First-principles data

1. lithium indate (Cmmm): mBJ conduction-band effective mass 0.46 m₀